Calculated properties

With r2SCAN+rVV10, we obtain for Ba6AuN [P-31m] an average Bader volume per Ba atom of 53.7 Å³, an average Bader volume per Au atom of 56.7 Å³ and an average Bader volume per N atom of 20.7 Å³.

With r2SCAN meta-GGA, we obtain for the Mg-In compound Mg$_{2}$In [P-62m] a bulk modulus B of 46 GPa.

With r2SCAN shifted to the HSE06 gap, we obtain for Tl2CuInF6 [Fm-3m] a zero-frequency electronic refractive index of 1.96, an electronic part of the relative permittivity (ε$_{el}$) of 3.84, a refractive index at 589 nm of 2.17, a direct absorption onset at α = 1 μm⁻¹ of 2.47 eV, a calculated absorption onset relative to the band gap of 0.26 eV and a direct absorption onset at α = 10 μm⁻¹ of 2.81 eV.

Calculations on C$_{12}$H$_{14}$N$_{2}$O$_{4}$Zn [P-1] with r2SCAN+rVV10 shifted to the HSE06 gap yield a calculated absorption onset relative to the band gap of 0.00 eV, a direct absorption onset at α = 10 μm⁻¹ of 2.62 eV, a linear absorption coefficient (direct transitions, 589 nm) of 0.00 per μm and a maximum theoretical PV efficiency for a 0.5-micrometer-thick absorber (direct absorption only) of 10.9 %.

With r2SCAN meta-GGA, we obtain for η-AuSn4 [Ccce] a bare plasma frequency ω$_{pl}$ of 5.35 eV, a Fermi-surface rms average of v$_{F}$ of 7.95 ×10⁵ m/s, a ρλ of 15.0 ×10⁻¹⁶ Ω m², a smallest principal plasma frequency of 5.22 eV, an ω$_{p}$,max of 5.55 eV and a ρλ product along the best axis of 13.5 ×10⁻¹⁶ Ω m².

With r2SCAN meta-GGA, we obtain for CePd2Al2 [P4/nmm] a 5d-projected local density of states at the Fermi level per eV per cerium atom of 0.95, a 4f-projected local density of states at the Fermi level per eV per cerium atom of 0.64, a 4d-projected local density of states at the Fermi level per eV per palladium atom of 0.21 and a 3p-projected local density of states at the Fermi level per eV per aluminum atom of 0.64.

With r2SCAN meta-GGA, we obtain for VRuIrZn [F-43m] an absorptive part of the interband relative permittivity at 0.5 eV of 1.8, an absorptive part of the interband relative permittivity at 0.75 eV of 14, an absorptive part of the interband relative permittivity at 1 eV of 16, an absorptive part of the interband relative permittivity at 1.25 eV of 27, an absorptive part of the interband relative permittivity at 1.5 eV of 42 and an absorptive part of the interband relative permittivity at 2 eV of 53.

With r2SCAN meta-GGA, we obtain for the 119Sn Mössbauer spectrum of Sc2InSn3 [I41/amd] an average isomer shift relative to CaSnO$_{3}$ or SnO$_{2}$ of 2.12 mm/s.

Calculations on the Zr-Co-Zn compound Zr$_{2}$CoZn$_{16}$ [R3m] with r2SCAN meta-GGA yield a nearest-neighbour spacing d(Zn–Zn) of 2.47 Å, a shortest Co–Zn distance of 2.55 Å, a shortest Zr–Co distance of 2.90 Å and a shortest Zr–Zn distance of 2.99 Å.

With r2SCAN meta-GGA, we obtain for the Nb-Ag-Zn compound NbAg$_{2}$Zn$_{3}$ [P4/mmm] a 450 nm reflectance of 48 %, a 550 nm reflectance of 54 %, a 633 nm reflectance of 57 % and a 650 nm reflectance of 58 %.

Calculations on Sn$_{3}$SbTe$_{4}$ [I4/mmm] with r2SCAN+rVV10 yield an electron occupation of the 5s subshell per tin atom of 1.9, an E$_{F}$-referenced center of mass of the occupied Sn 5s partial DOS of -6.85 eV, an electron occupation of the 5p subshell per tin atom of 2.0, an electron occupation of the 5s subshell per antimony atom of 1.9, an E$_{F}$-referenced center of mass of the occupied Sb 5s partial DOS of -9.24 eV and an electron occupation of the 5p subshell per antimony atom of 3.0.

Calculations on In$_{2}$SiF$_{6}$ [Fmmm] with r2SCAN+rVV10 yield an electron effective mass along a of 0.53 m₀, a m$_{e}$*[010] of 1.6 m₀ and an effective mass of electrons along the crystallographic c axis of 2.3 m₀.